Calculated properties

zinc monosulfide in Cm, monoclinic / r²SCAN / average electron effective mass 0.20 m_e [measured: ZnS (phase not stated): electron mass 0.28 m_e (at Γ)]
Rb2LiAs in Cmcm, orthorhombic / r²SCAN / average electron effective mass 0.20 m_e
AgLiCdSiSeS3 in P1, triclinic / PBEsol / average electron effective mass 0.23 m_e
HfRe2S3Se2Te in Cm, monoclinic / rev-vdW-DF2 / average electron effective mass 1.33 m_e
Al2S2Se in C2/m, monoclinic / r2SCAN+D3(BJ) / average electron effective mass 0.59 m_e
Pb6Se5Te in C2/m, monoclinic / HISS (remark: doubtful) / average electron effective mass 0.15 m_e
chromium disulfide in R3m, rhombohedral / LAK / average electron effective mass 1.30 m_e
MgTl2SiSe4 in I-42m, tetragonal / TASK / average electron effective mass 0.35 m_e
Cu3AgCd2Si2S4Te4 in C2, monoclinic / PBEsol (remark: doubtful: the gap is so narrow that the bands may be inverted) / average electron effective mass 0.13 m_e
Cs6GaBAs4 in C2, monoclinic / r²SCAN / average electron effective mass 0.37 m_e
Sb2SeTe2 in P-1 / LAK / average electron effective mass 0.13 m_e
Sr3ZnTaNbO9 in P3m1, trigonal / mBJ / average electron effective mass 1.10 m_e
W5S7Se3 in Cm, monoclinic, two-dimensional crystal, 2 layers / r2SCAN+D3(BJ) / average electron effective mass 0.31 m_e
Pb4CdS2Te3 in Cm, monoclinic / r²SCAN / average electron effective mass 0.26 m_e
NaLiReI6 in P312, trigonal / BEEF-vdW (remark: not the ground state; doubtful) / average electron effective mass 1.00 m_e
MgCu2SiS2Se2 in Fmm2, orthorhombic / PBEsol+D3(BJ) / average electron effective mass 0.20 m_e
Pb10Mg2Te3Se6S3 in I4/mmm, tetragonal / N12 (remark: doubtful: the gap is so narrow that the bands may be inverted) / average electron effective mass 0.13 m_e
ReSeTe in P-1, triclinic, two-dimensional crystal, 1 layer / r2SCAN+D3(BJ) (remark: doubtful) / average electron effective mass 2.38 m_e
TlHfS2Cl in P21/m, monoclinic / r²SCAN (remark: doubtful) / average electron effective mass 0.86 m_e
BaInAgSSe2 in Cmcm, orthorhombic / r²SCAN / average electron effective mass 0.14 m_e
Li5CuO4 in P-1 / r²SCAN (remark: doubtful) / average electron effective mass 1.45 m_e
BiRhBr6 in C2, monoclinic / rVV10 / average electron effective mass 1.16 m_e
HfZrNi2GaSb in Fdd2, orthorhombic / PBEsol (remark: doubtful) / average electron effective mass 0.54 m_e
BiI2Br in P1, triclinic / HSE06+D3(BJ) / average electron effective mass 0.52 m_e
Ca3Y3AsP2S3 in Cm, monoclinic / PBEsol (remark: doubtful: the gap is so narrow that the bands may be inverted) / average electron effective mass 0.26 m_e
CaAg2Se2 in P-3m1 / mBEEF / average electron effective mass 0.16 m_e
RbMgIrCl6 in P312 / TASK (remark: doubtful) / average electron effective mass 7.34 m_e
In6AsP5 in P31m / r²SCAN / average electron effective mass 0.07 m_e
Sc3GaN4 in C2/c, monoclinic / r²SCAN / average electron effective mass 0.37 m_e
BaTa2Se6 in C2/m, monoclinic / PBEsol (remark: doubtful) / average electron effective mass 1.04 m_e
Ag2HgSI2 in Cmc21 / MGGAC / average electron effective mass 0.30 m_e
Ca2CrNbO6 in P21/c, monoclinic / PBEsol (remark: not the ground state) / average electron effective mass 0.75 m_e